First-principles data

## Hf2Mn2N (space group Cmmm)
r²SCAN results
N(E) within ~0.2 eV of E_F: 0.615 states/eV per atom
spin polarization around the Fermi energy: -17.76 %
G_VRH: 93.68 GPa
isotropic Young's modulus in the Voigt–Reuss–Hill (VRH) scheme: 223.5 GPa
largest local magnetic moment (spin contribution): 2.995 μB
Poisson's ratio ν_H in the Hill approximation: 0.193

## Nb5VCoAu (space group Pmm2)
OFR2 results
N(E) within ~0.2 eV of E_F: 1.241 states/eV per atom

## Mg3YTe4 (space group Cmmm), (001) plane strained biaxially by +3%, remaining dimensions unchanged
PBEsol results
N(E) within ~0.2 eV of E_F: 0.389 states/eV per atom
strain-induced change in total energy: 15.45 meV/atom
average in-plane normal stress (+ tensile, − compressive): 3.007 GPa

## Zr3C4 (space group Immm)
PBEsol results
N(E) within ~0.2 eV of E_F: 0.382 states/eV per atom

## La4PdAg3 (space group Pmm2)
HSE06 results
N(E) within ~0.2 eV of E_F: 0.744 states/eV per atom

## NbAu2 (space group Immm)
BLYP results
N(E) within ~0.2 eV of E_F: 0.557 states/eV per atom
Fermi-surface average of v_F: 4.107 10⁵ m/s

## Mn8Sn (space group I4/mmm), +1% uniaxial strain along [001]
r²SCAN results
N(E) within ~0.2 eV of E_F: 1.011 states/eV per atom
strain-induced change in total energy: 0.699 meV/atom
σ_uniaxial (tensile > 0): 1.996 GPa

## Ag7Sn (space group Fmmm)
LDA results
N(E) within ~0.2 eV of E_F: 0.261 states/eV per atom

## tetra-auricupride (AuCu), [110] axis strained by +1.6%, remaining dimensions unchanged
WC results
N(E) within ~0.2 eV of E_F: 0.308 states/eV per atom
strain-induced change in total energy: 1.637 meV/atom
σ_uniaxial (tensile > 0): 3.263 GPa

## Cu4Zn3 (space group Immm)
AM05 results
N(E) within ~0.2 eV of E_F: 0.263 states/eV per atom

## Cr2Cu5Ni (space group I4/mmm), keeping the Cr2Co5Ni lattice
PBEsol results
N(E) within ~0.2 eV of E_F: 0.689 states/eV per atom
spin polarization around the Fermi energy: 7.38 %
largest local magnetic moment (spin contribution): 2.890 μB

## Sr2Ni3O5 (space group Immm)
r²SCAN results
N(E) within ~0.2 eV of E_F: 0.112 states/eV per atom
spin polarization around the Fermi energy: 78.03 %
largest local magnetic moment (spin contribution): 1.563 μB

## A15 Nb3Al, 1.5 GPa
r²SCAN results
N(E) within ~0.2 eV of E_F: 1.479 states/eV per atom

## Zr6CrAs2 (space group P-62m), 5 GPa
r²SCAN results
N(E) within ~0.2 eV of E_F: 0.766 states/eV per atom

## LuNb2Al4 (space group I4/mmm), +3% biaxial strain in the (001) plane
HSE06 results
N(E) within ~0.2 eV of E_F: 0.406 states/eV per atom
strain-induced change in total energy: 26.89 meV/atom
average in-plane normal stress (+ tensile, − compressive): 7.292 GPa

## NiSbSn (space group R-3m)
rSCAN results
N(E) within ~0.2 eV of E_F: 0.484 states/eV per atom